crystal & method & remark & harmonic heat capacity (100 K) [J/(g K)] & harmonic heat capacity (150 K) [J/(g K)] & harmonic heat capacity (200 K) [J/(g K)] & harmonic heat capacity (250 K) [J/(g K)] & harmonic heat capacity (300 K) [J/(g K)] & harmonic heat capacity (400 K) [J/(g K)] \\
\hline
non-crystalline Sb0.42Se0.36Ge0.22 & r²SCAN+rVV10 & a learned potential made the glass & 0.196 & 0.226 & 0.240 & 0.247 & 0.251 & 0.255 \\